[harmonic transition-state theory on r2SCAN+rVV10//rev-vdW-DF2] CCCHCHCHCO* → CHCHCHCC* + CO* on Ir(100) (remark: the same calculation in rev-vdW-DF2 missed its lab check on barriers): log10 of the forward rate constant in s⁻¹ (200 °C) = 9.6, log10 of the forward rate constant in s⁻¹ (300 °C) = 10.4, log10 of the forward rate constant in s⁻¹ (400 °C) = 11.0, log10 of the backward rate constant in s⁻¹ (300 °C, per site at unit coverages) = -0.4
[harmonic transition-state theory on RPBE//rev-vdW-DF2] the reaction Zn(C2H5)2* → Zn(C2H5)* + C2H5* on Rh(111) precovered with 5.0 C2H5 per nm², 1.01 nm² cell (remark: an adsorbed state may be short-lived; only a state on top of the layer, and a chemisorbed one may have been missed; the saddle has no imaginary mode on a rigid slab; getting through the layer probably has a higher barrier; the saddle is mainly another motion than the bond's breaking; may be too fast, as any rise to the separated fragments isn't counted; the reactant is unbound in this method, so this means little): log10 of the forward rate constant in s⁻¹ (200 °C) = -2.7, log10 of the forward rate constant in s⁻¹ (300 °C) = -0.3, log10 of the forward rate constant in s⁻¹ (400 °C) = 1.4
[harmonic transition-state theory on r2SCAN+rVV10//rev-vdW-DF2] dissociation step *(CH₃)₂NNH₂ → *N(CH₃)₂ + *NH₂ on Cl/Ru(0001) with 5.9 Cl atoms per nm² already on the surface, surface cell area 1.02 nm² (remark: the same calculation in rev-vdW-DF2 missed its lab check on clean surfaces' barriers; may be too fast, as any rise to the separated fragments isn't counted): log10 of the forward rate constant in s⁻¹ (200 °C) = 5.8, log10 of the forward rate constant in s⁻¹ (300 °C) = 6.9, log10 of the forward rate constant in s⁻¹ (400 °C) = 7.7